Simulation summary

With r²SCAN, we obtain for C14 TiCr2 in P6_3/mmc, hexagonal a density of states within about 0.4 eV of the Fermi energy of 0.672 states/eV per atom.

Calculations on V2WNb2C5 in R-3m, rhombohedral ((0001) in-plane biaxial strain of -2%) with GGA-PBE yield a density of states within about 0.2 eV of the Fermi energy of 0.471 states/eV per atom.

Calculations on SrScSn2Si2 in Amm2, orthorhombic (-1.5% biaxial strain parallel to (001), zero out-of-plane strain) with LDA yield a theoretical E_g of 0.00 eV.

Calculations on ordered AlAs0.5Sb0.5 in P-4m2, tetragonal with GGA-PBEsol yield a reciprocal of the direction-averaged inverse hole effective mass of 0.185 m_e, a G_VRH of 33.51 GPa, a VRH Young's modulus of 85.12 GPa, an elastic stiffness coefficient c11 of 112.6 GPa and an elastic stiffness coefficient c12 of 26.21 GPa.

Calculations on β-molybdenum digermanide (shear strain of +3.6% between the [100] and [001] directions) with PW91 yield a density of states within about 0.2 eV of the Fermi energy of 0.230 states/eV per atom and a mean Fermi velocity ⟨v_F⟩ of 3.988 10⁵ m/s.

With GGA-PBEsol, we obtain for Fe3PtNi8 in Pmmm, orthorhombic ((001) in-plane biaxial strain of +1.5%) a density of states within about 0.4 eV of the Fermi energy of 0.921 states/eV per atom, a spin polarization around the Fermi energy of -56.25 %, a highest spin magnetic moment among all atomic sites of 2.886 μB, an elastic strain energy of 3.719 meV/atom and a mean in-plane normal stress in the tension-positive convention of 3.758 GPa.

With r²SCAN+SOC, we obtain for BaSrHfSnO6 in Pmmm, orthorhombic a mean atomic volume of 14.0 Å³ per atom.

With GGA-PBEsol, we obtain for Na6SbBi in P-6m2, hexagonal (remark: doubtful: it includes the strain energy of another functional's geometry) a ΔH_f of -0.40 eV per atom.